First-principles data

GGA-PBE run on A15 Nb₃Ga, uniaxial [001] strain of +3%, laterally clamped finished: mean nearest-neighbor separation = 2.659 Å, minimum distance from Ga to its nearest neighbors = 2.906 Å, maximum distance from Ga to its first-shell neighbors = 2.951 Å